DFT results

| formula | system | method | remark | result |
|---|---|---|---|---|
| Ta2O5 glass | reaction Ta-O + H2O → Ta-OH + H-O of one molecule with one Ta-O bond, product structure, from one representative bond of length 2.05 Å between the attacked Ta (bound to 6 O) and the departing O (bound to 3 Ta, at 108° and 124° to the bond) | r²SCAN+rVV10 | a learned potential made the glass; other bonds change too; the attacked bond doesn't fully break | Bader effective charge of the Ta being attacked 2.92 e; Bader charge of the leaving oxygen -1.28 e; net Bader charge on the reacting molecule's O -1.26 e; AIM charge on the hydrogen atom being transferred 0.65 e |
| Ta3N5 glass | reaction Ta-N + HF → Ta-F + H-N of one molecule with one Ta-N bond, reaction product for a single bond of length 2.11 Å selected for low TS energy, target Ta bound to 7 N, departing N bound to 3 Ta at 91° and 138° from the bond | r²SCAN+rVV10 | a learned potential made the glass; other bonds change too; the molecule splits at another bond first; the attacked bond doesn't fully break | Bader effective charge of the Ta being attacked 2.59 e; Bader charge of the leaving nitrogen -1.49 e; net Bader charge on the reacting molecule's F -0.77 e; AIM charge on the hydrogen atom being transferred 0.46 e |